Computed values

When Ba$_{2}$SnTiO$_{6}$ (space group Amm2, orthorhombic) ((001)-plane biaxial strain: +0.5%) is calculated with GW (G0W0 from PBE), the computed band gap is 3.7 eV.